DFT results

| Formula | Space group | System | Theory | Remark | Result | experimental value |
|---|---|---|---|---|---|---|
| InGaSSe | P3m1 | sheet, 4 layers | HSE06@PBE | doubtful | ionization energy 6.07 eV | - |
| triclinic HfZr2Si3N8 | P1, No. 1 | - | PBEsol | - | average distance between Hf and its 4 nearest neighbours 2.087 Å | - |
| rhombohedral CdZnSeTe | R3m, No. 160 | (11-20) surface, 19.7 Å thin film | PBE | - | calculated VBM–CBM gap 1.02 eV | - |
| GaSe | - | neutral point defect Se_Ga in a sheet, 36 atoms/cell | PBE | - | separation of the outermost nuclei along the surface normal 4.950 Å; average outward breathing displacement of the defect's nearest neighbours 0.214 Å; largest atomic shift in the host crystal 0.249 Å | - |
| SrCdZnAs2 | P3m1 | neutral As-on-Cd antisite, 45-atom cell | PBEsol | - | calculated widest DOS gap near the Fermi level EF 0.239 eV; calculated energy separation between the highest filled and lowest empty states 0.000 eV | - |
| CsGaS2-mC16 | - | (001) surface, 5.5 Å thin film | PBEsol | doubtful: it includes the strain energy of another functional's geometry | surface energy 0.41 J m⁻² | - |
| orthorhombic CoFe | Cmmm, No. 65 | (100) surface, 4.2 Å thin film | r2SCAN | - | calculated VBM–CBM gap 0.00 eV | bulk CoFe (phase not stated): band gap = 0 eV (metallic, no gap) |
| orthorhombic InAl2PAs2 | Imm2, No. 44 | (100) surface, 4.1 Å thin film | PBE+D3(BJ) | - | ionization energy 5.68 eV | - |
| ScAg | - | thin film exposing the (110) face, ~10 Å thick, outermost Sc replaced by Zn | rev-vdW-DF2 | - | work function 4.30 eV | - |
| LaSbOSe2 | P4/nmm | (100) surface, 4.1 Å film | PBE | - | surface energy 0.24 J m⁻² | - |
| hexagonal SrPtAs | P6_3/mmc, No. 194 | - | optB88-vdW | doubtful | average DOS within approximately ±0.4 eV of the Fermi level 0.503 states/eV per atom | - |
| TiS | - | thin film exposing the (10-10) face, ~8 Å thick, outermost S replaced by Te | PBE | - | work function 3.99 eV | - |